Calculated properties

With PBEsol, we obtain for silver lanthanum ruthenium germanide (AgLaRu2Ge2) (P4mm) (remark: doubtful) a ρ$_{ab}$ (phonon-limited, 300 K) of 53.04 μΩ cm, a 300 K lattice-scattering resistivity along c of 155.0 μΩ cm, an EPC constant λ of 0.288 and a mean free path of electrons at 300 K of 5.807 nm.
With PET-OMat-S (machine-learned potential), we obtain for Al$_2$NiCo (Pmc2$_1$) a softest optical mode frequency at q = 0 (negative if unstable) of 73.58 cm^-1.
When unstrained SnSe (orthorhombic, Pnma) is measured, the density is 6.179 g/cm³ (300 K). With r2SCAN+rVV10, we obtain for tin monoselenide (SnSe) (P3m1) (-1.2% (0001) biaxial strain) a length of lattice vector a of 3.874 Å, a lattice parameter c of 4.656 Å, a ρ of 5.425 g/cm³, a mean NN distance of 2.731 Å, a shortest Sn–neighbor distance in the first coordination shell of 2.731 Å and a longest Sn–X distance (X = first-shell neighbor) of 2.731 Å.
In experiments on unstrained Fe3Ge (cubic, Pm-3m), the saturation moment per atom is 1.65 μB. With LDA+SOC, we obtain for L12 Fe$_3$Ge (-1.6% (001) biaxial strain) a magnetic moment per atom of 1.5 μB per atom.
With PBEsol, we obtain for Cs5CuO2Te (P4/mmm) a Voigt–Reuss–Hill shear modulus of 7.35 GPa, an E$_{Hill}$ of 19.68 GPa, an elastic stiffness coefficient c$_{11}$ of 34.89 GPa, an elastic stiffness coefficient c$_{12}$ of 9.47 GPa and an elastic stiffness coefficient c$_{13}$ of 14.27 GPa.
With SevenNet-l3i5 (machine-learned potential), we obtain for lithium silver zinc bromide (LiAgZnBr4) (I-4) a formation energy per atom of -1.0 eV per atom.
Calculations on Mo$_2$HfSi$_6$ (C222) with HSE06 yield a formation energy per atom of -0.5 eV per atom.
Calculations on AgSn2 (Fm-3m) (-0.8% biaxial strain in the (111) plane) with r2SCAN+SOC yield a cell volume per atom of 26 Å³ per atom.
With MACE-MPA-0 (machine-learned potential), we obtain for ordered Zn$_{0.5}$Cd$_{0.5}$Ga$_2$O$_4$ (C2/m) a Voigt–Reuss–Hill shear modulus of 66.80 GPa, an E$_{Hill}$ of 177.1 GPa, a highest zone-center phonon frequency of the computed cell of 646.0 cm^-1, an energy relative to the composition-weighted average of ZnGa$_2$O$_4$ and CdGa$_2$O$_4$ in their Imma forms of 9.774 meV atom⁻¹, a polycrystalline Poisson's ratio ν (Hill average) of 0.325 and a polycrystalline longitudinal sound velocity of 6.483 km s⁻¹.
Calculations on tantala (Ta$_2$O$_5$) (Cmmm) (+1.2% (100) biaxial strain) with PBEsol yield an E$_{strained}$ − E$_{unstrained}$ of 5.994 meV atom⁻¹ and an average in-plane normal stress (+ tensile, − compressive) of 5.728 GPa.
With HISS+SOC, we obtain for TaPd2 (Cmcm) (+1.6% biaxial strain in the (001) plane) (remark: doubtful) a calculated band gap E$_g$ of 0.0 eV.
With LDA, we obtain for In2Al2AsBi3 (P-4m2) a cell volume per atom of 31 Å³ per atom.
Calculations on B3N2P (I-4m2) (at 20 GPa) with LDA yield a calculated band gap E$_g$ of 1.2 eV.
With GFN1-xTB (tight binding), we obtain for Ga$_3$P$_2$As (P3m1) (+1.5% (0001) biaxial strain) a cell volume per atom of 23 Å³ per atom.
Calculations on CuLaBaO$_4$ (I4mm) with MS1 yield a calculated band gap E$_g$ of 0.0 eV.
Calculations on SnCdPbS$_3$ (P3m1) (+0.75% (0001) biaxial strain) with HSE06 yield a lattice strain perpendicular to the (0001) planes of -0.762 %.